First-principles data

formula, case, functional, remark, Arrhenius E_des for intact molecular desorption at 250 °C [eV], log10(A_des / s⁻¹) for molecular desorption at 250 °C, "lg(k_des/s⁻¹), molecular desorption, T = 150 °C", "lg(k_des/s⁻¹), molecular desorption, T = 250 °C"
amorphous SiO2 surface with an OH density of 4.1 nm⁻², "tris(acetylacetonato)ruthenium adsorbed on a full inhibitor layer of (dimethylamino)trimethylsilane (bound by SiMe3(NMe2) + H* → SiC3H9* + C2H7N; 2.8 per nm²), less one molecule per cell,, 1.45 nm² supercell", transition-state theory on r²SCAN+rVV10, not checked against measurements; crowded by its periodic images; one patch of a glass that a learned potential made; the slab has a lower form; with estimated vibrations, 0.73, 19.3, 10.6, 12.3